cadmium titanium nitride (CdTiN$_2$) (I-42d, tetragonal), lattice fixed to that of ZnTiN$_2$; MS1; hole effective mass (harmonic mean over directions): 0.749 m_0